Computed values

With DD-PBE0 on HSE06 geometries, we obtain for a $\mathrm{Mn_{Ga}}$-$\mathrm{Sc_{Ga}}$ pair in gallium nitride (charge +1, spin 3/2, about Cs symmetry, nucleus: N with 1 Mn at 1.96 Å and 3 Ga at 1.97 to 1.98 Å, 1.96 Å from the atom with the most spin) a ¹⁴N isotropic hyperfine coupling constant of 7.63 MHz, a ¹⁴N dipolar HFCC A$_{dip}$ (A∥ = A$_{iso}$ + 2A_dip) of 1.69 MHz, an e²Qq/h (¹⁴N) of -1.37 MHz and a ∫(ρ↑ − ρ↓) dV over the atom's Voronoi cell of 0.087 electrons. With DD-PBE0 on HSE06 geometries, we obtain for a $\mathrm{Ca_{Al}}$-$\mathrm{Ca_{Al}}$ pair in aluminum nitride (charge +1, spin 3/2, about C1 symmetry, nucleus: N with 2 Al at 1.85 to 1.86 Å and 2 Ca at 2.22 to 2.28 Å, with the most spin) (remark: the ground state is unsure) a ¹⁴N isotropic hyperfine coupling constant of 5.38 MHz, a ¹⁴N dipolar HFCC A$_{dip}$ (A∥ = A$_{iso}$ + 2A_dip) of 12.0 MHz, an e²Qq/h (¹⁴N) of 6.09 MHz and a ∫(ρ↑ − ρ↓) dV over the atom's Voronoi cell of 0.789 electrons.